* GaZn₂Cd (P4/mmm): WC density of states within about 0.2 eV of the Fermi level 0.262 states/eV per atom
* AlAgSiSe₄ (I-4), -2% uniaxial strain parallel to [001]: r²SCAN lattice constant a 5.872 Å, lattice constant c 10.02 Å, density 4.601 g/cm³, mean distance to the nearest neighbour 2.360 Å, shortest distance from Si to its first shell of neighbours 2.288 Å, longest distance from Si to its first shell of neighbours 2.288 Å